First-principles data

## scandium tantalate [I4₁md, tetragonal]
DFT (PBEsol) results
crystallographic density D_x: 6.795 g/cm3
average nearest-neighbor distance: 1.982 Å
a: 6.726 Å
cell parameter along the c axis: 6.265 Å
avg. distance from Sc to its 6 NNs: 2.095 Å

## beta-germanium nitride
HSE06@PBE results
calculated E_g (direct): 3.138 eV

## ordered RbLiSe₀.₅S₀.₅ [P2₁/m, monoclinic]
DFT (r2SCAN) results
a: 7.404 Å
b lattice parameter: 4.502 Å
cell parameter along the c axis: 9.008 Å

## InAlO3 [R3c], (11-20) surface, 7.7 Å film
DFT-LDA results
average nearest-neighbor distance: 1.893 Å
slab thickness between the outermost nuclei: 6.926 Å
min. internuclear distance: 1.793 Å